First-principles data

* α-cristobalite SiO2(101) with 4.9 single silanols per nm², C atom (in C7H12NOZr; bonded to 3 H and N; one of 2 alike) of the adsorbed product of the step O-Zr(C5H5)(NMe2)2* + H2O → O-Zr(C5H5)(NMe2)(OH)* + HNMe2 (earlier: ZrCp(NMe2)3 binds at O-H and loses NMe2 as HNMe2), coverage 0.61 per nm²: r²SCAN ΔSCF on r²SCAN+rVV10 geometries (remark: not checked against measurements; the product may have lower forms) carbon 1s binding energy minus that of carbon bonded to 3 hydrogen atoms and one nitrogen atom in gaseous ZrCp(NMe2)3 0.26 eV
* indium zinc oxide (amorphous, 5 In per 1 Zn), O atom (bonded to 3 In and 1 Zn; 3.66 Å from the defect) at an O vacancy holding one H (charge +1; as H on metal; the missing O was bonded to 2 In and 2 Zn; nearest metals Zn at 1.9 Å, In at 2.2 Å, In at 2.3 Å, Zn at 2.7 Å and In at 3.8 Å): HSE06 on r²SCAN geometries (remark: such values missed their lab check; a learned potential made the glass) ¹⁷O quadrupolar coupling constant C_Q 1.58 MHz
* H-terminated Ge(111) (one H per surface Ge atom), band of the Ge-H stretch of GeH bonded to three Ge (5 modes per cell) at the reacting site before the step Ge-H* + MoO2Cl2 → Ge-MoO2Cl* + HCl, 1.2 nm² per periodic cell: r²SCAN+rVV10 mean length of the bonds involved in the stretch 1.545 angstrom, Cartesian harmonic force constant k coupling the two atoms along their bond 14.8 eV/Å²
* bixbyite In2O3 (Ia-3), W on In's site next to interstitial O, in its lowest form at each charge: r²SCAN (remark: not checked against measurements) (+/3+) charge transition level above the VBM 0.28 eV, pressure coefficient of the (+3/+1) transition level relative to the valence band maximum -19 meV/GPa, pressure derivative of the (+3/+1) level depth below the conduction-band minimum 52 meV/GPa
* gallium vacancy near the interface of HfO2 with the (110) surface of GaAs, d = 3.3 Å from interface 2 into GaAs, bottom (110) face of GaAs facing HfO2, 4-fold As coordination: HSE (remark: one site in one model; the defect moves or rebonds away from this site; not converged with the cell's size; this method missed its lab check) ε(+3/+1) − E_VBM, GaAs 0.12 eV, (+3/+1) charge transition level below the CBM of GaAs 1.13 eV, ε(+3/+1) − E_VBM, a-HfO2 3.26 eV, (+3/+1) charge transition level below the CBM of amorphous HfO2 2.30 eV
* reaction Al(N(CH3)2)3* → Al(N(CH3)2)2* + N(CH3)2* on Al/Ni-terminated NiAl(110) precovered with 21.9 Ni per nm², slab cell with a surface area of 1.64 nm²: harmonic transition-state theory on RPBE//rev-vdW-DF2 (remark: may include the slab's own magnetism; the program warned about an electronic state; may be too fast, as any rise to the separated fragments isn't counted) log₁₀ of the forward rate constant kf (s⁻¹) at 200 °C 10.5, log₁₀ of the forward rate constant kf (s⁻¹) at 300 °C 11.1, log₁₀ of the forward rate constant kf (s⁻¹) at 400 °C 11.4, log10 of the reactive sticking probability at 300 °C 0.0
* aminated monoclinic HfO2(001), with 3.8 bridging NH2 and 3.8 bridging OH per nm², Cl atom (bonded to Hf; one of 2 alike) of intact adsorbed HfCl4, coverage 0.95 per nm²: r²SCAN on r²SCAN+rVV10 geometries (remark: the surface is metastable, as it has a lower form) ground-state QTAIM charge of Cl -0.63 e, final-state partial charge on Cl from Bader analysis, including the charge of the core hole 0.09 e, adsorbate's uptake of Bader electrons in response to core ionisation (overstates the charge transfer) 0.18
* ferroelectric Pca2_1 HfO2(111) film sandwiched between Ru(0001) electrodes under short-circuit conditions, 6 cation planes thick, hcp Ru strained to fit the film, abrupt single-domain model, polarization counted from cubic fluorite, with 1 O removed for each outermost cation at its top interface, polarized away from the top interface: TASK on r²SCAN+rVV10 geometries (remark: not checked against measurements) Δ(E_CBM − EF) at the top interface relative to the stoichiometric termination -0.31 eV
* Mg-substituted BAs (F-43m, B-site dopant fraction 6.25%, dopant concentration 2.3×10²¹ cm⁻³), periodic dopants in the neutral charge state, lattice vectors of the r2SCAN-relaxed undoped host, spin-orbit effects omitted: TASK on r²SCAN geometries (remark: not checked against measurements) doping-induced shift of the lowest sublevel of the split valence band edge -1.362 eV, spectral weight of the lowest VBM-derived level 16 %, dopant-induced energy shift of the second-lowest-lying state split from the valence-band edge 0.404 eV, spectral weight of the second-lowest sublevel of the split valence band edge 79 %
* tetragonal ordered In0.5Al0.5P (P-4m2), F_P center: DD-RSH-CAM shortest F–Al separation, defect charge +2 1.69 angstrom, off-centre displacement of the F atom at charge +2 0.79 angstrom, shortest F–Al separation, defect charge 0 1.89 angstrom, off-centre displacement of the F atom at charge 0 1.17 angstrom, shortest F–Al separation, defect charge -2 1.69 angstrom, off-centre displacement of the F atom at charge -2 1.14 angstrom
* the gas-phase dissociative electron attachment e⁻ + TaCl4(NiPr2) → TaCl4 + NiPr2⁻: r²SCAN-D4//ωB97X-D3(BJ) (remark: not checked against measurements) thermodynamic threshold energy at 0 K 2.48 eV
* distorted form of the adsorbate-free c-TaN(100) surface, surface Ta atom (bonded to 5 N and H; 0.7 Å below the adsorbate-free surface's top heavy atom) beside intact adsorbed Ta(NMe2)5, coverage = 0.65/nm2: RPBE ΔSCF on r²SCAN+rVV10 geometries (remark: its lab check passed, but had no case like this; the thin slab distorts; the surface is metastable, as it has a lower form; partly dissociated, with a bond stretched by over 18%; the slab is probably too thin, so it may be 0.4 eV off; its calibration, in a metal, may not carry over) BE(Ta 4f7/2) relative to the Fermi edge with single-line experimental calibration 23.79 eV
* clean Pt(111), surface Pt atom (bonded to 9 Pt, and to Ti of the adsorbate; 0.1 Å above the adsorbate-free surface's top heavy atom) beside the adsorbed product of the step TiCl4 → TiCl3* + Cl*, coverage = 0.94/nm2: RPBE ΔSCF on r²SCAN+rVV10 geometries (remark: its lab check passed, but had no case like this; the program warned about the relaxation's electronic state; the product may have lower forms) BE(Pt 4f7/2) relative to the Fermi edge with single-line experimental calibration 71.54 eV, Pt 4f7/2 chemical shift referenced to the substrate's own Pt 4f7/2 line 0.48 eV
* fluorinated wurtzite ZnO(10-10), with 11.9 F per nm², surface F atom (bonded to 3 Zn; 1.2 Å below the adsorbate-free surface's top heavy atom; one of 2 alike) beside reacted HBr (split into Br (on Zn) and H (on O)), coverage 0.75 per nm²: r²SCAN on r²SCAN+rVV10 geometries (remark: the surface is metastable, as it has a lower form; other products may be lower) ground-state QTAIM charge of F -0.76 e, final-state partial charge on F from Bader analysis, including the charge of the core hole -0.05 e, range of initial-state F 1s core-level shifts among like atoms (max − min) 0.32 eV
* an intermediate of the gas-phase ligand exchange Ir(acac)(cod) + AlCl3 → Ir(cod)Cl + Al(acac)Cl2, singlet, with both the old and the new bonds; acac: acetylacetonate, cod: 1,5-cyclooctadiene: ωB97X-D3(BJ) scissile Ir–O bond distance 2.17 angstrom, Mayer bond index of the Ir-O bond that the reaction cleaves 0.17, scissile Al–Cl bond distance 2.43 angstrom, Mayer bond index of the Al-Cl bond that the reaction cleaves 0.54, r_Ir–Cl (bond formed during the reaction) 2.36 angstrom, Mayer bond order of the Ir–Cl bond formed in the reaction 0.55
* zincblende zinc telluride, (V_Te–Al_Zn) defect complex, charge +1, Cs symmetry, local vibrational mode: the highest of 4: PBEsol at r²SCAN's lattice (remark: the structure may be metastable in r2SCAN) vibrational wavenumber in the harmonic approximation using a cell with 64 sites and a single k point 266 1/cm
* clean Al(111), C atom (bonded to 3 H and C; one of 2 alike) of intact adsorbed AlMe2(OiPr), coverage = 0.91/nm2: r²SCAN ΔSCF on r²SCAN+rVV10 geometries (remark: not checked against measurements; the hole is probably overscreened in this small cell) core-level C 1s binding-energy shift (relative to C bonded to 3 H and C in gaseous AlMe2(OiPr), after adding the adsorbate-free surface's work function) -0.89 eV, final-state (screening) part of the C 1s shift (relative to C bonded to 3 H and C in gaseous AlMe2(OiPr), after adding the adsorbate-free surface's work function) -1.68 eV
* the reaction Al(CH3)2Cl* → Al(CH3)2* + Cl* on Rh(100): RPBE//rev-vdW-DF2 (remark: it probably has a faster way to split) activation energy from the adsorbed reactant 0.22 eV, transition-state energy referenced to the vapor-phase reactant -0.59 eV
* the aqueous cleavage of the Si-C bond of Si(OH)3-CH3 (a cluster model of a low-k organosilicate) by acid hydrolysis with H3O⁺, 4 further explicit waters, etchant at 1 mol/L, dissociative path: DLPNO-CCSD(T)/CBS//B3LYP-D4 plus ωB97M-V/SMD solvation (remark: this method missed its lab check; a structure keeps a stray imaginary mode; probably too high, as the hydronium must stay beside the bond) Gibbs energy of the first transition state relative to the separated reactants (Si-C breaks and H transfer, 25 °C) 175.5 kJ/mol
* cubic AlIr (Pm-3m), Mg randomly substituted for Al, 6.1 defects per 100 lattice sites, i.e. 12% of the Al sublattice: GGA-PBEsol Fermi-level DOS per atom 0.12 states/(eV atom)
* decomposition of surface-bound SiH2I2 to surface-bound SiHI2 and H on Si-terminated IrSi(011) (b < a < c) bearing an Si precoverage of 7.6 per nm², slab cell with a surface area of 1.57 nm²: harmonic transition-state theory on RPBE//rev-vdW-DF2 log10(k_rev/s⁻¹) at 300 °C, per site at unit coverages -3.7, log10 of the reactive sticking probability at 300 °C -9.2
* a-In–Ga–Zn–O with cation ratio In:Ga:Zn = 5:1:6, O atom (neighbours Zn at 1.97 Å (which has 4 O), In at 2.20 Å (3 O), In at 2.23 Å (6 O), In at 2.41 Å (6 O); 2.62 Å from the defect) at an O vacancy (charge 0; the missing O was bonded to 1 In and 2 Zn; nearest metals In at 1.3 Å, Zn at 1.7 Å, Zn at 2.7 Å, Zn at 2.8 Å and Zn at 3.2 Å), broadened by 1 eV, energy scale aligned to the experimental peak of ZnO: LAK with a full core hole on r²SCAN geometries (remark: not checked against measurements; a learned potential made the glass; includes a lasting rearrangement of the glass) maximum cross-section σ_max of the 1st of 2 O K-edge absorption peaks 1.28 Mb, cross section at the 2nd of 2 maxima in the O K-edge NEXAFS 0.73 Mb
* a-In–Ga–Zn–O with cation ratio In:Ga:Zn = 1:4:1, O atom (bonded to 3 Ga; 3.47 Å from the defect) at interstitial H (charge -1; as H on metal; nearest metals Ga at 1.7 Å, Zn at 1.9 Å, Zn at 2.6 Å, Ga at 3.1 Å and Ga at 3.3 Å): LAK on r²SCAN geometries (remark: such values missed their lab check; a learned potential made the glass; usually not the lowest form at this charge) ¹⁷O quadrupolar coupling constant C_Q 5.45 MHz
* amorphous InGaZnO4 with 6.9 OH per nm², surface Ga atom (bonded to 4 O; 1.7 Å below the adsorbate-free surface's top heavy atom) beside the adsorbed product of the step O-In(acac)2* + H2O → O-In(OH)(acac)* + Hacac (earlier: In(acac)3 binds at O-H and loses acac as Hacac), coverage 0.86 per nm²: r²SCAN+rVV10 (remark: one small patch, and a learned potential made the glass; the surface is metastable, as it has a lower form; the product may have lower forms) distance from Ga to its nearest bonded O neighbour 1.82 angstrom, maximum bond distance r_max(Ga–O) 1.88 angstrom
* monoclinic zirconium(IV) oxide (P2_1/c), (Nb_Zr–N_O) defect complex, charge -1, spin 1/2, on the O site with 4 Zr at a mean 2.21 Å, about C1 symmetry, nucleus: O with 3 Zr at 2.16 to 2.26 Å and 1 Nb at 2.20 Å, 2.2 Å from the atom with the most spin: PBEsol on HSE06 geometries a_iso(¹⁷O) 1.53 MHz, uniaxial hyperfine constant b of the oxygen-17 nucleus (A∥ = a + 2b) -3.67 MHz, ¹⁷O quadrupole coupling constant -1.05 MHz, Voronoi spin population of the atom 0.039 electrons
* diamond cubic Si (Fd-3m), Bi on Si's site next to interstitial Si, net spin 0 μB at charge +1 and 1 μB at charge 0, in a metastable form at charge +1: DD-r²SCAN (remark: it has rearranged away from the named sites; such barriers missed their lab check, and real ones can be far lower) classical thermal barrier for hole capture from the 1D configuration-coordinate model, starting charge state 0 0.88 eV, activation barrier for capture of a hole at charge 0, Marcus model 0.35 eV
* the intermediate in the aqueous cleavage of the Si-C bond of Si(OSiH3)2(OH)-CH3 (a cluster model of a low-k organosilicate) by OH⁻ with N(CH3)4⁺, 3 further explicit waters, etchant at 1 mol/L, its parts already together, associative path; at this point: adduct: ωB97M-V/SMD//B3LYP-D4 Wiberg bond order between the central Si and the leaving C 0.77, q_IAO(central Si) 1.75 e, leaving-carbon IAO charge -0.91 e
* w-aluminium nitride, Ag_Al center, total magnetic moment 1 μB for q = -1 and 0 μB for q = -2: r²SCAN (remark: this method missed its lab check) (2−/−) charge transition level above the VBM 2.07 eV, (2−/−) charge transition level below the CBM 2.84 eV
* a-In–Ga–Zn–O with cation ratio In:Ga:Zn = 1:1:2, O atom (neighbours Ga at 1.87 Å (which has 4 O), Ga at 1.87 Å (4 O), Zn at 1.92 Å (4 O)), defect-free melt-quenched model 7, after rearrangement to a lower-energy configuration, 1 eV broadening, energies calibrated against the measured peak of ZnO: r²SCAN with half a core hole (remark: such values missed their lab check; a learned potential made the glass) oxygen K-edge XAS onset (0.25 Mb cross-section threshold) 532.50 eV, absorption-weighted mean photon energy ⟨E⟩ at the O K edge from 528 to 548 eV 539.03 eV, energy of the sole O K-edge XANES peak 537.3 eV
* Zn at the coincidence interface of Mo(110) with β-Si3N4(0001), one solute atom per 1.05 nm², matched at 15:2 surface cells, rotated by 19.5°, Si3N4 strained by 3.6% and 1.5%: GGA-PBEsol (remark: the same calculation in r2SCAN missed its lab check; an idealized interface, with no sites tried inside the Si3N4; the fracture surfaces are metastable) Rice-Wang embrittlement energy per solute atom, signed negative for embrittlers and positive for cohesion enhancers, solute ending up on the Mo fracture surface -0.31 eV
* Al(iPr-amd)I2 adsorbed on Al/Cu-terminated η2-CuAl(001) (axes b < c < a), iPr-amd: N,N'-diisopropylacetamidinate: detailed balance with unit sticking on optB88-vdW//rev-vdW-DF2 (remark: the same calculation in rev-vdW-DF2 missed its lab check on binding energies; some starts fell apart, so it may be short-lived) log10(k_des/s⁻¹) at 200 °C -2.3, log10(k_des/s⁻¹) at 300 °C 1.5, log10(k_des/s⁻¹) at 400 °C 4.2
* cubic SrTiO3 (Pm-3m) doped with Mo on 3.7% of the Ti sites (6.2×10²⁰ cm⁻³), periodic array of neutral dopants, at the undoped r2SCAN lattice, site symmetry 4/mmm, no spin-orbit coupling: LAK on r²SCAN geometries (remark: not checked against measurements; another form is close in energy, and other methods may prefer it) ΔE_VBM (doped minus undoped, host cores aligned) -0.026 eV, unfolded weight at the valence band edge Ev 100 %, fraction of the valence band edge state on molybdenum 0.0 %, minority-minus-majority spin splitting of the valence band maximum (VBM) 0.002 eV